Computed values

When Ag2AuSb4 in C2/m (+0.5% biaxial strain in the (001) plane) is calculated with r²SCAN, the density of states within about 0.2 eV of the Fermi level is 0.479 states/eV per atom, the energy relative to the unstrained cell is -0.002 meV/atom and the mean in-plane stress, positive in tension is 0.117 GPa.
We ran GGA-PBEsol on CdMg3S3Te in R3m and found that its energy of formation is -1.05 eV per atom.